DFT results

RPBE-D3//r2SCAN+rVV10 run on NF3 adsorbed on Si(100)-(2×1), with one Cl on each dimer atom, coverage 0.85 per nm², reacted: split into N (on Si) and 3 × F (on Si), 3 F-N bonds opened (remark: not checked against measurements; other products may be lower) finished: reactive adsorption energy from the gas (negative if exothermic) = -8.36 eV
r2SCAN+rVV10 run on ClF3 on α-cristobalite SiO2(101) with 2.4 trimethylsiloxy and 2.4 OH groups per nm², coverage 0.61 per nm², reacted: split into CH3Cl (with CH3 from the surface, unbound), CH3F (with CH3 from the surface, unbound) and 2 × F (on Si), 3 Cl-F bonds opened (remark: not checked against measurements; one of several forms of this termination; other products may be lower) finished: reactive adsorption energy from the gas (negative if exothermic) = -9.17 eV
r2SCAN+rVV10 run on CoCp(CO)2 adsorbed on bare Ir(111), coverage 0.98 per nm², reacted: split into CoC5H5 (on Ir) and 2 × CO (on Ir), 2 Co-C bonds opened (remark: this method missed its lab check; other products may be lower) finished: reactive adsorption energy from the gas (negative if exothermic) = -4.48 eV
rev-vdW-DF2//r2SCAN+rVV10 run on HBr/β-Si3N4(0001) (clean surface), coverage 0.67 per nm², reacted: split into Br (on Si) and H (on N), 1 Br-H bond opened (remark: not checked against measurements; the surface is metastable, as it has a lower form; other products may be lower) finished: reactive adsorption energy from the gas (negative if exothermic) = -3.29 eV